Calculated properties

[optB88-vdW//rev-vdW-DF2] the reaction NH3* + O* → NH2* + OH* on Ru(0001) precovered with 7.9 O per nm², 1.02 nm² cell (remark: the same calculation in rev-vdW-DF2 missed its lab check on clean surfaces' barriers; no saddle was found on the path): E_max(proposed path) − E(separately adsorbed products) = 0.44 eV, adsorbate-induced change in the proposed pathway's maximum energy with respect to the clean surface (gas reference) = 0.69 eV
[rev-vdW-DF2] the reaction MoOI2* → MoOI* + I* on Mo(110) precovered with 10.7 O per nm², 1.12 nm² cell (remark: this method missed its lab check on clean surfaces' barriers; the layer rearranges into a higher form than its reference, and a lower one may exist; the layer has a lower arrangement that the search missed; the barrier may be too high, as the path starts above the reactants' lowest state; no saddle, and the path may rise further): E_max(proposed path) − E(separately adsorbed products) = 2.46 eV